First-principles data

Crystal & Space group & Case & Theory & Remark & net magnetization [μ_B/atom] & lab value \\
\hline
HfVO4 & Cm & - & mBJ & - & 0.17 & - \\
SmLa & R-3m & +0.75% uniaxial strain along [1-100] & PBE & - & 3.31 & - \\
WVS2Te2 & P3m1 & +4.5% biaxial strain in the (0001) plane & PBE & - & 0.12 & - \\
Pd3Fe & Fm-3m & - & PBE & - & 1.01 & Pd3Fe (Cu3Au type (L1_2), Pm-3m): saturation moment per atom = 0.975 μB \\
MnB2 & P6/mmm & +3% biaxial strain in the (0001) plane & r2SCAN+rVV10 & - & 0.00 & unstrained MnB2 (AlB2 type, P6/mmm): saturation moment per atom = 0.0833 μB (bulk magnetic measurements) \\
CuInSn2O6 & Pmm2 & -2.4% uniaxial strain along [001] & HSE03 & - & 0.01 & - \\
Mn2CoNiSb2 & R3m & - & PW91 & - & 1.17 & - \\
MnP-type FeAs & - & - & revPBE & - & 0.00 & - \\
Mn7Pd4Cu17 & P4mm & - & PBE & - & 0.16 & - \\
FeCo2NiB4 & Pm & at 8 GPa & PBE & - & 0.00 & - \\
MgNi3O4 & R-3m & - & PBE & - & 0.00 & - \\
hexagonal BaVS3 & P63/mmc & - & r2SCAN & - & 0.20 & - \\
B2 CoFe & - & at 3 GPa & LDA & - & 2.12 & CoFe (Pm-3m) at ambient pressure: saturation moment per atom = 2.4 μB (nearly complete atomic order) \\
PtNi3 & Pm-3m & on the lattice of MnNi3 & PBEsol & doubtful & 0.44 & unstrained PtNi3 (Cu3Au type, Pm-3m): saturation moment per atom = 0.415 μB (0 K, ordered state) \\
In2TiAlSbAs3 & Cm & - & PBEsol & - & 0.12 & - \\
HFeSe2 & Pnnm & +4.5% biaxial strain in the (100) plane & r2SCAN+rVV10 & - & 0.25 & - \\